DFT results

MACE-MPA-0 (machine-learned potential) run on Zr₂RuCo₃ (space group R-3m) finished: minimum optical phonon frequency ω_min at the Γ point (imaginary modes negative) = 80.07 1/cm
TASK run on NaCuCdS₂ (space group P3m1) finished: calculated band gap = 1.15 eV
r2SCAN run on CoV (space group Pm-3m) finished: cell volume per atom = 12.1 Å^3/atom
rev-vdW-DF2 run on YbNi₄Cd (space group F-43m), (111) plane strained biaxially by -3% finished: cell volume per atom = 13.3 Å^3/atom